Relaxed structures from a DFT study of these cases:
- bis(ethylbenzene)molybdenum adsorbed on amorphous SiO2 with 4.1 Si-CH3 per nm²
- the reaction Mo(PhEt)2 → Mo(PhEt)* + PhEt (Mo(PhEt)2 = bis(ethylbenzene)molybdenum) on amorphous SiO2 with 4.1 Si-CH3 per nm²

They can include metastable forms and reference structures, such as a clean host or a free molecule. Learned potentials proposed many of the starting structures, and made any amorphous part.

A slab (C6H24O54Si29), relaxed in r2SCAN+rVV10 with the first 34 atoms held:
113
Lattice="12.0481 0 0 -0.1842 12.0409 0 0 0 35" pbc="T T F"
H 6.495 8.504 6
H 1.397 2.37 6.221
H 5.891 4.253 6.189
H 11.44 11.547 6.236
O 0.269 11.59 6.618
O 0.771 2.226 6.933
O 8.161 3.645 7.092
H 10.634 4.226 7.212
Si 6.606 3.958 7.436
Si 6.571 8.685 7.449
Si 0.771 0.764 7.654
O 7.192 10.182 7.744
H 2.94 4.14 7.884
Si 9.444 3.98 8.027
O 5.941 2.668 8.148
O 7.549 7.546 8.092
O 5.076 8.57 8.086
O 2.237 0.405 8.21
O 6.488 5.182 8.481
O 9.145 0.083 8.704
O 11.695 0.874 8.784
O 9.067 5.368 8.81
O 3.884 10.753 8.875
O 9.703 2.679 8.951
Si 7.654 6.183 8.968
Si 7.948 10.878 9
Si 3.326 0.06 9.346
Si 10.2 1.178 9.301
Si 4.285 9.267 9.312
O 8.806 9.659 9.647
O 2.968 8.441 9.835
O 6.863 11.426 10.101
O 5.329 9.28 10.562
O 2.308 11.819 10.685
Si 2.996 4.306 9.335
O 2.988 5.9 9.479
O 4.468 1.165 9.659
Si 5.355 2.519 9.666
O 4.365 3.745 9.985
O 1.779 3.63 10.172
O 7.332 6.455 10.527
Si 2.85 7.031 10.595
O 6.513 2.623 10.813
O 10.333 1.085 10.901
Si 9.224 9.486 11.203
O 1.422 6.818 11.339
O 10.703 10.049 11.438
O 11.71 3.27 11.583
O 4.148 7.028 11.582
Si 1.28 3.34 11.688
O 9.045 7.975 11.715
Si 7.104 11.454 11.711
O 9.017 3.141 11.82
Si 10.44 2.333 11.933
Si 4.983 8.397 11.916
Si 7.571 2.407 12.025
Si 7.707 7.088 11.963
Si 2.027 0.32 12.131
O 7.921 0.839 12.067
O 8.205 10.356 12.092
O 1.977 1.956 12.215
O 0.339 11.861 12.357
O 6.425 7.959 12.513
O 1.654 4.596 12.683
Si 11.458 10.613 12.749
O 5.884 11.216 12.742
Si 1.169 6.158 12.807
O 3.969 9.247 12.848
O 8.068 5.991 13.071
O 0.337 9.365 13.192
O 2.796 11.663 13.247
O 10.733 1.772 13.407
O 11.718 6.207 13.44
O 7.052 2.725 13.535
O 1.951 7.204 13.798
Si 3.384 10.306 13.931
O 10.413 11.196 13.864
H 10.399 4.315 14.18
H 8.92 3.446 14.294
Si 1.163 8.554 14.324
Si 5.996 11.187 14.404
Si 10.318 0.655 14.505
Si 8.569 5.842 14.625
H 7.104 9.072 14.721
H 8.317 10.34 14.694
C 9.477 4.241 14.756
O 6.208 0.67 14.923
O 8.757 0.973 14.85
Si 7.345 1.809 14.891
O 2.268 9.584 14.865
O 4.568 10.654 14.945
Si 11.324 6.653 15.001
O 9.73 6.956 15.003
C 7.319 10.091 15.044
H 6.287 5.449 15.429
O 0.058 8.047 15.385
H 6.752 7.137 15.617
C 7.106 6.109 15.719
H 0.346 0.639 15.802
H 9.732 3.964 15.777
H 11.966 4.393 15.863
C 11.34 0.825 16.022
H 7.305 10.115 16.136
C 11.963 5.418 16.226
H 11.251 1.826 16.448
C 7.112 2.749 16.454
H 6.109 3.18 16.463
H 0.943 5.695 16.469
H 7.826 3.538 16.657
H 11.028 0.104 16.781
H 7.333 5.94 16.773
H 11.392 5.452 17.157
H 7.158 2.023 17.269

A slab (C6H24O54Si29), relaxed in r2SCAN+rVV10 with the first 34 atoms held:
113
Lattice="12.0481 0 0 -0.1842 12.0409 0 0 0 35" pbc="T T F"
H 6.495 8.504 6
H 1.397 2.37 6.221
H 5.891 4.253 6.189
H 11.44 11.547 6.236
O 0.269 11.59 6.618
O 0.771 2.226 6.933
O 8.161 3.645 7.092
H 10.634 4.226 7.212
Si 6.606 3.958 7.436
Si 6.571 8.685 7.449
Si 0.771 0.764 7.654
O 7.192 10.182 7.744
H 2.94 4.14 7.884
Si 9.444 3.98 8.027
O 5.941 2.668 8.148
O 7.549 7.546 8.092
O 5.076 8.57 8.086
O 2.237 0.405 8.21
O 6.488 5.182 8.481
O 9.145 0.083 8.704
O 11.695 0.874 8.784
O 9.067 5.368 8.81
O 3.884 10.753 8.875
O 9.703 2.679 8.951
Si 7.654 6.183 8.968
Si 7.948 10.878 9
Si 3.326 0.06 9.346
Si 10.2 1.178 9.301
Si 4.285 9.267 9.312
O 8.806 9.659 9.647
O 2.968 8.441 9.835
O 6.863 11.426 10.101
O 5.329 9.28 10.562
O 2.308 11.819 10.685
Si 2.997 4.305 9.335
O 2.991 5.899 9.478
O 4.469 1.164 9.659
Si 5.356 2.518 9.666
O 4.366 3.744 9.986
O 1.779 3.631 10.171
O 7.332 6.454 10.527
Si 2.85 7.03 10.593
O 6.513 2.621 10.813
O 10.334 1.087 10.901
Si 9.223 9.486 11.204
O 1.421 6.815 11.336
O 10.7 10.053 11.44
O 11.71 3.272 11.583
O 4.147 7.028 11.581
Si 1.281 3.34 11.688
O 9.046 7.975 11.716
Si 7.104 11.454 11.711
O 9.016 3.142 11.822
Si 10.44 2.335 11.933
Si 4.982 8.396 11.915
Si 7.571 2.406 12.025
Si 7.707 7.088 11.963
Si 2.028 0.321 12.131
O 7.924 0.838 12.066
O 8.201 10.354 12.094
O 1.976 1.956 12.215
O 0.34 11.86 12.36
O 6.425 7.957 12.512
O 1.655 4.596 12.683
O 5.883 11.221 12.743
Si 1.169 6.158 12.804
O 3.971 9.248 12.847
Si 11.456 10.614 12.751
O 8.068 5.993 13.073
O 0.33 9.363 13.196
O 2.797 11.665 13.247
O 10.735 1.776 13.407
O 11.719 6.205 13.439
O 7.047 2.721 13.534
O 1.951 7.205 13.796
Si 3.384 10.307 13.93
O 10.413 11.2 13.866
H 10.391 4.312 14.182
H 8.911 3.447 14.3
Si 1.163 8.553 14.324
Si 5.996 11.186 14.404
Si 10.317 0.659 14.505
Si 8.568 5.846 14.627
H 7.128 9.075 14.665
H 8.32 10.359 14.733
C 9.469 4.241 14.76
O 6.21 0.666 14.93
O 8.758 0.975 14.852
Si 7.343 1.808 14.892
O 2.267 9.586 14.862
O 4.567 10.654 14.945
Si 11.327 6.65 15.001
O 9.734 6.954 15.006
C 7.316 10.082 15.04
O 0.063 8.042 15.388
H 6.291 5.453 15.452
H 6.75 7.147 15.605
C 7.109 6.123 15.723
H 0.353 0.707 15.787
H 9.726 3.965 15.781
H 11.947 4.384 15.864
C 11.341 0.828 16.021
H 7.268 10.057 16.131
C -0.076 5.412 16.218
H 0.964 5.672 16.43
H 11.203 1.807 16.483
C 7.106 2.75 16.452
H 6.096 3.164 16.463
H 7.808 3.553 16.646
H 11.074 0.066 16.755
H 7.345 5.973 16.778
H 11.428 5.465 17.164
H 7.168 2.03 17.271

A slab (C14H34MoO54Si29), relaxed in r2SCAN+rVV10 with the first 34 atoms held:
132
Lattice="12.0481 0 0 -0.1842 12.0409 0 0 0 35" pbc="T T F"
H 6.495 8.504 6
H 1.397 2.37 6.221
H 5.891 4.253 6.189
H 11.44 11.547 6.236
O 0.269 11.591 6.618
O 0.771 2.226 6.933
O 8.161 3.645 7.092
H 10.633 4.226 7.212
Si 6.606 3.958 7.436
Si 6.571 8.685 7.449
Si 0.771 0.764 7.654
O 7.192 10.182 7.743
H 2.94 4.14 7.884
Si 9.444 3.98 8.027
O 5.941 2.668 8.147
O 7.549 7.546 8.092
O 5.076 8.57 8.086
O 2.237 0.405 8.21
O 6.488 5.182 8.481
O 9.145 0.083 8.704
O 11.695 0.874 8.784
O 9.067 5.368 8.81
O 3.884 10.753 8.875
O 9.703 2.679 8.951
Si 7.654 6.183 8.968
Si 7.948 10.878 9.001
Si 3.326 0.06 9.346
Si 10.2 1.178 9.301
Si 4.285 9.267 9.312
O 8.806 9.659 9.647
O 2.968 8.441 9.835
O 6.863 11.426 10.101
O 5.329 9.28 10.562
O 2.308 11.819 10.685
Si 2.978 4.309 9.334
O 2.966 5.903 9.478
O 4.467 1.165 9.659
Si 5.348 2.523 9.666
O 4.346 3.742 9.982
O 1.748 3.648 10.165
O 7.323 6.455 10.526
Si 2.841 7.032 10.595
O 6.493 2.63 10.824
O 10.316 1.084 10.903
Si 9.234 9.477 11.204
O 1.419 6.842 11.353
O 10.725 10.002 11.466
O 11.679 3.272 11.589
O 4.15 7.013 11.57
Si 1.247 3.363 11.683
O 9.036 7.968 11.712
Si 7.1 11.437 11.715
O 8.989 3.129 11.837
Si 10.415 2.326 11.945
Si 4.984 8.38 11.897
Si 7.541 2.401 12.043
Si 7.701 7.08 11.967
Si 1.998 0.352 12.106
O 7.882 0.831 12.074
O 8.226 10.363 12.09
O 1.956 1.979 12.197
O 0.319 11.877 12.334
O 6.418 7.959 12.513
O 1.623 4.614 12.679
Si 1.152 6.179 12.818
O 3.925 9.256 12.769
Si 11.471 10.613 12.762
O 5.896 11.154 12.766
O 8.059 5.982 13.07
O 0.421 9.426 13.229
O 2.783 11.706 13.227
O 10.714 1.759 13.415
O 11.7 6.243 13.44
O 7.018 2.701 13.555
O 1.946 7.211 13.819
Si 3.373 10.332 13.824
O 10.42 11.187 13.87
H 10.377 4.303 14.197
H 8.893 3.437 14.326
Si 1.173 8.55 14.371
Si 6.026 11.14 14.429
Si 10.299 0.641 14.517
Si 8.542 5.837 14.637
H 8.317 10.266 14.725
O 8.727 0.934 14.834
C 9.454 4.238 14.774
H 7.077 9.015 14.834
O 6.183 0.624 14.926
Si 7.317 1.776 14.907
O 2.327 9.591 14.869
O 4.547 10.597 14.909
Si 11.298 6.67 15.008
O 9.702 6.957 15.007
C 7.322 10.044 15.101
H 6.3 5.33 15.442
O 0.02 8.08 15.385
H 6.609 7.053 15.563
C 7.06 6.067 15.706
H 0.319 0.71 15.825
H 9.708 3.975 15.799
H 11.887 4.409 15.916
C 11.301 0.811 16.044
C -0.069 5.45 16.216
H 7.312 10.115 16.191
H 0.994 5.676 16.334
H 11.143 1.78 16.522
C 7.094 2.694 16.479
H 6.076 3.087 16.523
H 7.783 3.509 16.668
Mo 3.725 9.38 16.688
H 11.04 0.033 16.764
H 7.286 5.961 16.769
H 11.518 5.574 17.199
H 4.531 6.56 17.196
H 7.19 1.966 17.289
C 4.276 7.498 17.676
H 6.323 8.255 17.667
H 2.142 7.069 17.756
C 5.293 8.462 17.936
C 2.92 7.788 17.989
H 0.479 8.858 18.073
C 2.553 9.059 18.511
C 4.945 9.717 18.501
H 0.951 10.457 18.631
H 5.705 10.475 18.654
C 1.115 9.385 18.793
C 3.583 10.013 18.777
H 3.307 11.003 19.124
C 0.701 9.013 20.218
H 0.842 7.944 20.393
H 11.701 9.254 20.408
H 1.311 9.548 20.948

A slab (C6H24O54Si29), relaxed in r2SCAN+rVV10 with the first 34 atoms held:
113
Lattice="12.0481 0 0 -0.1842 12.0409 0 0 0 35" pbc="T T F"
H 6.495 8.504 6
H 1.397 2.37 6.221
H 5.891 4.253 6.189
H 11.44 11.547 6.236
O 0.269 11.59 6.618
O 0.771 2.226 6.933
O 8.161 3.645 7.092
H 10.634 4.226 7.212
Si 6.606 3.958 7.436
Si 6.571 8.685 7.449
Si 0.771 0.764 7.654
O 7.192 10.182 7.744
H 2.94 4.14 7.884
Si 9.444 3.98 8.027
O 5.941 2.668 8.148
O 7.549 7.546 8.092
O 5.076 8.57 8.086
O 2.237 0.405 8.21
O 6.488 5.182 8.481
O 9.145 0.083 8.704
O 11.695 0.874 8.784
O 9.067 5.368 8.81
O 3.884 10.753 8.875
O 9.703 2.679 8.951
Si 7.654 6.183 8.968
Si 7.948 10.878 9
Si 3.326 0.06 9.346
Si 10.2 1.178 9.301
Si 4.285 9.267 9.312
O 8.806 9.659 9.647
O 2.968 8.441 9.835
O 6.863 11.426 10.101
O 5.329 9.28 10.562
O 2.308 11.819 10.685
Si 2.996 4.305 9.335
O 2.987 5.899 9.479
O 4.468 1.165 9.659
Si 5.356 2.518 9.667
O 4.366 3.745 9.985
O 1.779 3.628 10.171
O 7.333 6.453 10.529
Si 2.849 7.03 10.593
O 6.513 2.622 10.814
O 10.334 1.086 10.902
Si 9.224 9.485 11.204
O 1.422 6.816 11.339
O 10.703 10.048 11.44
O 11.71 3.271 11.584
O 4.148 7.027 11.579
Si 1.281 3.338 11.688
O 9.045 7.973 11.716
Si 7.105 11.453 11.711
O 9.017 3.141 11.821
Si 10.441 2.333 11.933
Si 4.982 8.396 11.915
Si 7.571 2.406 12.026
Si 7.706 7.087 11.965
Si 2.028 0.319 12.133
O 7.923 0.838 12.066
O 8.204 10.355 12.093
O 1.975 1.953 12.216
O 0.342 11.855 12.36
O 6.424 7.958 12.513
O 1.658 4.595 12.682
O 5.885 11.216 12.744
Si 1.174 6.157 12.807
O 3.969 9.247 12.847
Si 11.458 10.609 12.752
O 8.063 5.993 13.077
O 0.331 9.357 13.197
O 2.799 11.664 13.247
O 10.736 1.772 13.407
O 11.724 6.203 13.444
O 7.051 2.721 13.536
O 1.956 7.203 13.797
Si 3.386 10.306 13.931
O 10.415 11.196 13.866
H 10.397 4.312 14.174
H 8.913 3.452 14.291
Si 1.166 8.55 14.326
Si 5.998 11.184 14.405
Si 10.319 0.654 14.505
Si 8.573 5.846 14.629
H 7.118 9.069 14.7
H 8.32 10.347 14.712
O 8.759 0.969 14.85
C 9.477 4.242 14.754
O 6.21 0.666 14.928
Si 7.346 1.805 14.892
O 2.269 9.584 14.863
O 4.57 10.651 14.945
Si 11.328 6.648 15.004
O 9.736 6.96 15.001
C 7.32 10.085 15.044
O 0.068 8.039 15.392
H 6.318 5.418 15.502
H 6.739 7.126 15.613
C 7.124 6.113 15.742
H 0.356 0.721 15.783
H 9.734 3.959 15.772
H -0.06 4.389 15.851
C 11.343 0.826 16.02
H 7.292 10.089 16.136
C 11.952 5.408 16.232
H 11.194 1.8 16.49
C 7.117 2.743 16.457
H 6.099 3.135 16.488
H 0.916 5.699 16.519
H 7.806 3.559 16.641
H 11.089 0.054 16.749
H 7.386 5.988 16.794
H 11.345 5.413 17.14
H 7.209 2.022 17.274
